Simulation summary

## slab model of the orthorhombic Pca21 ZrO₂ (101) surface (free-standing, 8 cation layers), polar axis: c, adsorbate: O as peroxide, atoms added per face per cell: 1, cell area: 37 Å²
r2SCAN+rVV10 results
remark: not checked against measurements; it may have no barrier to the lower form; only metastable
cation interlayer relaxation Δd_7,8 vs. bulk (counted from the P+ surface): -11.5 %